Simulation summary

Q: What does mBEEF give for Ba2Ti2O5 [Pmmm]?
A: The net magnetization is 0.07 Bohr magnetons per atom.

Q: What does SCAN give for NbAuMg [P63/mmc]?
A: The volume per atom is 17.1 Å3/atom.

Q: What does HSEsol give for α-Ti3C2Si ((10-10) plane strained biaxially by +2%)?
A: The density of electronic states g(E) within roughly 0.4 eV on either side of the Fermi level is 0.252 states/eV per atom, the strain energy is 13.23 meV atom⁻¹ and the average in-plane normal stress (+ tensile, − compressive) is 8.895 GPa.

Q: What does BEEF-vdW give for Ta6V2Pd [Immm]?
A: The calculated bandgap is 0.00 eV.

Task: estimate the LDA (VWN) result for Ta3Cu5 [Cmmm].
Answer: density of electronic states g(E) within roughly 0.2 eV on either side of the Fermi level 0.791 states/eV per atom

Q: What does PET-OMat-S (machine-learned potential) give for Nb8Os [I4/mmm] (remark: without LO-TO splitting)?
A: The maximum zone-center phonon frequency (no LO-TO splitting) is 222 cm-1.

Task: estimate the HSE result for TaNi4Al5 [P4/mmm] (+1% biaxial strain in the (001) plane).
Answer: calculated bandgap 0.00 eV

Q: What does MACE-MPA-0 (machine-learned potential) give for RhCo2Cu2Al5 [C2/m]?
A: The lowest zone-center optical phonon frequency (negative if imaginary) is 75.15 cm-1.